DFT results

crystal & system & theory & remark & transition-state energy relative to the adsorbed reactant [eV] \\
\hline
hydrogen transfer to the surface (SiH3N(CH3)2* → SiH2N(CH3)2* + H*) on Si-terminated C54-TiSi2(111) with an initial Cl adatom density of 10.3 nm⁻² & A = 1.36 nm² & r2SCAN+rVV10//rev-vdW-DF2 & the same calculation in rev-vdW-DF2 missed its lab check on clean surfaces' barriers; the surface itself rearranges; the layer rearranges into a lower form than its reference; it may split as it lands; the layer has a lower arrangement that the search missed; counts from the reactant's rearranged layer; the top may be too high, as its layer is in a higher form than the reactant's; may include a further rebuilding of the surface & 1.55 \\